Computed values

We ran revPBE on ordered Sc₀.₅Al₀.₅NO₄ (C2) (remark: doubtful) and found that its mean electron effective mass is 5.13 electron masses.
When AuCu3-type YSn₃ is calculated with r2SCAN meta-GGA, the bulk modulus is 63 GPa.
When BiGe2SbTe5 (P3m1) is calculated with r²SCAN+rVV10 (remark: doubtful: two programs disagree under rev-vdW-DF2), the lattice constant c is 17.37 Å.
We ran DFT (PBEsol) on NbBGe₂ (P3m1) and found that its volume is 16.6 Å³ per atom.
We ran r2SCAN meta-GGA on HfMo₂N₃ (P6̄m2) ((0001) biaxial strain, ε = +1.2%) and found that its volume is 10.8 Å³ per atom.
We ran HSE06 hybrid DFT on a sheet of Sc4Se3Te3 and found that its electron affinity is 4.57 eV.
When ordered InP₀.₅As₀.₅ (R3m) is calculated with MS2, the volume is 27.0 Å³ per atom.
When BaCuP (P6₃/mmc) (at 1 GPa) is calculated with DFT (PBEsol), the density of states within about 0.2 eV of the Fermi level is 0.196 states/eV per atom.
We ran DFT (PBEsol) on PbGe₂Te₃ (Immm) (remark: doubtful) and found that its hole mass (harmonic mean over directions) is 0.053 m_e.
When wurtzite GaAs is calculated with DFT (PBE), the formation energy is -0.34 eV per atom. Experimentally, GaAs (F-43m) has a formation enthalpy of -71 kJ/mol (298 K).
We ran PBE+D3(BJ) on CuInI₄ (P3̄m1) ((0001) biaxial strain, ε = -1.2%) and found that its volume is 31.2 Å³ per atom.
When rock-salt HgTe is calculated with WC (remark: doubtful: it includes the strain energy of another functional's geometry), the energy relative to the P3221 structure is 26.31 meV/atom.
When RbCuTiN₂ (P4̄m2) (uniaxially strained by -3% along [100]) is calculated with PET-MAD-S 1.6 (machine-learned potential), the energy relative to the unstrained cell is 6.102 meV/atom and the uniaxial stress, positive in tension is -3.750 GPa.
We ran BLYP on Ta₇WCN₅ (Amm2) and found that its density of states within about 0.4 eV of the Fermi level is 0.372 states/eV per atom.
We ran DFT (PBEsol) on Co₂B (I4/mcm) and found that its density is 8.523 g/cm³, its mean distance to the nearest neighbour is 2.098 Å, its lattice constant a is 4.901 Å, its lattice constant c is 4.174 Å and its mean distance from the Co site to its 15 nearest neighbours is 2.429 Å. Experimentally, Co2B (I4/mcm) has a density of 8100 kg/m³ and a = 5.012, c = 4.22 Å (C16 (CuAl2 type)).
When ordered WS₁.₅Se₀.₅ (P3m1) is calculated with PBE+D3(BJ), the volume is 18.0 Å³ per atom.
We ran DFT (PBE) on a 2D sheet of ordered Mo₀.₅W₀.₅S₁.₅Se₀.₅ (remark: doubtful) and found that its electron affinity is 4.17 eV.
We ran DFT (PBEsol) on Sb₃B₅N₈ (P3m1) (at the lattice parameters of Al₃B₅N₈) and found that its theoretical band gap is 0.00 eV.
We ran SevenNet-0 (machine-learned potential) on ordered NiSi₀.₂₅Ge₀.₇₅ (Pm) (uniaxially strained by +1.5% along [100]) and found that its energy relative to the unstrained cell is 0.451 meV/atom and its uniaxial stress, positive in tension is 0.712 GPa.
When ordered Zr₀.₅Ti₀.₅SSe (P3̄m1) is calculated with LAK, the theoretical band gap is 0.00 eV.
We ran DFT (PBEsol) on Bi₂RuVO₆ (P4/mmm) (at 12 GPa) and found that its density of states within about 0.2 eV of the Fermi level is 0.606 states/eV per atom, its spin polarisation near the Fermi level is 50.03 % and its largest spin moment on one atom is 0.925 μB.
We ran EAM (force field) on hcp Ag (P6₃/mmc) (uniaxially strained by +1% along [0001]) (remark: without LO-TO splitting) and found that its highest zone-center phonon frequency is 160 cm⁻¹.
When PbTiO₂Te (P4/mmm) is calculated with DFT (PBEsol), the volume is 18.1 Å³ per atom.
We ran r2SCAN meta-GGA on ordered Mg₀.₆₂₅Zn₀.₃₇₅S₀.₅Se₀.₅ (Cm) and found that its density is 3.426 g/cm³, its mean distance to the nearest neighbour is 2.439 Å, its lattice constant a is 26.43 Å, its lattice constant b is 4.021 Å, its lattice constant c is 6.974 Å and its β of the conventional cell is 95.11 °.